{"formula": "Pb2US4I", "sg": "C2/m, monoclinic", "xc": "r2SCAN+rVV10", "largest local spin moment inside an integration sphere [μB]": 1.20}
{"formula": "Fe2Co4Ga2C", "sg": "I4/mmm, tetragonal", "xc": "r2SCAN meta-GGA", "largest local spin moment inside an integration sphere [μB]": 2.60}
{"formula": "Cs2ReCl5F", "sg": "I4mm, tetragonal", "xc": "r2SCAN+rVV10", "largest local spin moment inside an integration sphere [μB]": 1.34}
{"formula": "BaCu4VO(PO4)4", "sg": "P42_12, tetragonal", "xc": "r2SCAN+U", "largest local spin moment inside an integration sphere [μB]": 0.73, "ΔE (lowest non-altermagnetic order minus lowest altermagnetic order) [meV per magnetic atom]": -2.0}
{"formula": "Mn3Sn5Cl16", "sg": "P1, triclinic", "xc": "r2SCAN+U+rVV10", "largest local spin moment inside an integration sphere [μB]": 4.49}
{"formula": "BaNiCo2F8", "sg": "P-1, triclinic", "xc": "r2SCAN+U", "largest local spin moment inside an integration sphere [μB]": 2.57}
{"formula": "EuBi2O4I", "sg": "P4/mmm, tetragonal", "xc": "r2SCAN meta-GGA", "largest local spin moment inside an integration sphere [μB]": 6.01}
{"formula": "MnPt7Sb2", "sg": "I4/mmm, tetragonal", "xc": "r2SCAN meta-GGA", "largest local spin moment inside an integration sphere [μB]": 4.14}
{"formula": "EuNiSi2", "sg": "Cmcm, orthorhombic", "xc": "r2SCAN meta-GGA", "largest local spin moment inside an integration sphere [μB]": 6.65}
{"formula": "CsFeIrO6", "sg": "P312", "xc": "r2SCAN+U", "largest local spin moment inside an integration sphere [μB]": 3.81}
{"formula": "Mn3Fe2Nb(PO4)6", "sg": "P1, triclinic", "xc": "r2SCAN+U", "largest local spin moment inside an integration sphere [μB]": 3.45}
{"formula": "MoCr22C6", "sg": "Fm-3m, cubic", "xc": "r2SCAN meta-GGA", "largest local spin moment inside an integration sphere [μB]": 2.31}
{"formula": "PdSbO4", "sg": "Cmmm", "xc": "r2SCAN meta-GGA", "largest local spin moment inside an integration sphere [μB]": 0.49}
{"formula": "UPdGa", "sg": "P-62m, hexagonal", "xc": "r2SCAN meta-GGA", "largest local spin moment inside an integration sphere [μB]": 2.34}
{"formula": "ScZrCoGe2", "sg": "C2/m", "xc": "r2SCAN meta-GGA", "largest local spin moment inside an integration sphere [μB]": 0.99}
{"formula": "PbCuF6", "sg": "P-1, triclinic", "xc": "r2SCAN+U", "largest local spin moment inside an integration sphere [μB]": 0.82}